formula; case; theory; remark; Ga 2p binding energy relative to the average for gallium in the defect-free film [eV]
a-InGaZnO4 (cooling rate 270 K/ps); "Ga atom (neighbours O at 1.82, 1.87 and 1.91 Å; H at 1.55 Å; nearest metal Ga at 3.12 Å; 1.55 Å from the defect) at an O vacancy holding one H (charge -1; as H on metal; the missing O was bonded to 1 In, 1 Ga and 2 Zn; nearest metals Ga at 1.9 Å, Zn at 2.4 Å, Zn at 2.5 Å, In at 2.9 Å and Ga at 3.4 Å)"; r2SCAN ΔSCF; "not checked against measurements; a learned potential made the glass; it may ionize in a larger cell; metals trap two of the electrons, and in HSE06 such forms are almost never as stable as charge +1; without the cell's charged background, about 0.2 eV higher per unit of positive charge"; 0.01